| Formula | Space group | Case | Functional | Remark | Result |
|---|---|---|---|---|---|
| CuAl2 | I4/mcm | randomly placed Si atoms on Al sites, 6.2 per 100 lattice sites, or 9% of the Al sites, atoms at rest, averaged over directions | PBEsol + Kubo-Greenwood | - | electrical resistivity in the T → 0 limit 7.6 micro-ohm cm; residual electrical resistivity normalized by defect concentration 1.2 μΩ cm per % of sites |
| tungsten | Im-3m | randomly distributed Ti_W substitutional defects, defect-to-lattice-site ratio 12.0:100, frozen ions, orientationally averaged | PBEsol + Kubo-Greenwood | the extrapolation to zero broadening is over 20% unsure; spin-orbit coupling, which is left out, would probably raise it | electrical resistivity in the T → 0 limit 12.5 micro-ohm cm; residual electrical resistivity normalized by defect concentration 1.0 μΩ cm per % of sites |
| tungsten carbide | P-6m2 | randomly distributed Cu_W substitutional defects, 24% of W sites, equivalent to 11.8 per 100 total lattice sites, no thermal vibrations, isotropic average | r2SCAN + Kubo-Greenwood on PBEsol geometries | - | electrical resistivity in the T → 0 limit 264 micro-ohm cm; residual electrical resistivity normalized by defect concentration 22 μΩ cm per % of sites |
| CoSi2 | Fm-3m | randomly placed Sn atoms on Si sites, 2.9 per 100 lattice sites, or 4% of the Si sites, atoms at rest, averaged over directions | LDA + Kubo-Greenwood on PBEsol geometries | the extrapolation to zero broadening is over 20% unsure | electrical resistivity in the T → 0 limit 4.1 micro-ohm cm; residual electrical resistivity normalized by defect concentration 1.4 μΩ cm per % of sites |
| MoSi2 | I4/mmm | randomly placed Mo atoms on Si sites, 5.8 per 100 lattice sites, or 9% of the Si sites, begun with parallel moments, atoms at rest, averaged over directions, two spin channels in parallel | PBEsol + Kubo-Greenwood | the true value may be far higher, owing to localization; the host has few or slow carriers, so it may be off severalfold; run without spin, though such a defect may be magnetic; relaxed without spin | electrical resistivity in the T → 0 limit 394 micro-ohm cm; residual electrical resistivity normalized by defect concentration 68 μΩ cm per % of sites |
| amorphous Ru54Al36N10 (a-Ru54Al36N10) | - | liquid-quenched, without atomic vibrations | LDA + Kubo-Greenwood on PBEsol geometries | the same calculation in r2SCAN missed its lab check on glasses; a learned potential made the glass | residual (temperature-independent) part of the resistivity 192 micro-ohm cm |
| nickel monosilicide | Pnma | randomly distributed F_Si substitutional defects, 24% of Si sites, equivalent to 12.0 per 100 total lattice sites, no thermal vibrations, isotropic average | LDA + Kubo-Greenwood on PBEsol geometries | the lattice partly rebuilt itself on relaxing; a cell changed shape, which a film might not allow; not fully relaxed | electrical resistivity in the T → 0 limit 198 micro-ohm cm; residual electrical resistivity normalized by defect concentration 17 μΩ cm per % of sites |
| tantalum | Im-3m | randomly distributed Nb_Ta substitutional defects, defect-to-lattice-site ratio 12.0:100, frozen ions, orientationally averaged | PBEsol + Kubo-Greenwood | spin-orbit coupling, which is left out, would probably raise it | electrical resistivity in the T → 0 limit 1.6 micro-ohm cm; residual electrical resistivity normalized by defect concentration 0.13 μΩ cm per % of sites |
| titanium disilicide | Fddd | randomly distributed Co_Ti substitutional defects, 9% of Ti sites, equivalent to 2.9 per 100 total lattice sites, no thermal vibrations, isotropic average | LDA + Kubo-Greenwood on PBEsol geometries | - | electrical resistivity in the T → 0 limit 116 micro-ohm cm; residual electrical resistivity normalized by defect concentration 41 μΩ cm per % of sites |
| Al3Y | P63/mmc | randomly distributed Al_Y substitutional defects, 25% of Y sites, equivalent to 6.2 per 100 total lattice sites, no thermal vibrations, isotropic average | r2SCAN + Kubo-Greenwood on PBEsol geometries | over 15% unsure, as the sampled cells differ | electrical resistivity in the T → 0 limit 54.7 micro-ohm cm; residual electrical resistivity normalized by defect concentration 8.8 μΩ cm per % of sites |
| nickel monoaluminide | Pm-3m | randomly distributed Sn_Al substitutional defects, 24% of Al sites, equivalent to 11.8 per 100 total lattice sites, no thermal vibrations, isotropic average | r2SCAN + Kubo-Greenwood on PBEsol geometries | - | electrical resistivity in the T → 0 limit 9.4 micro-ohm cm; residual electrical resistivity normalized by defect concentration 0.80 μΩ cm per % of sites |
| ruthenium | P63/mmc | randomly distributed Rh_Ru substitutional defects, defect-to-lattice-site ratio 6.2:100, frozen ions, orientationally averaged | PBEsol + Kubo-Greenwood | - | electrical resistivity in the T → 0 limit 2.6 micro-ohm cm; residual electrical resistivity normalized by defect concentration 0.42 μΩ cm per % of sites |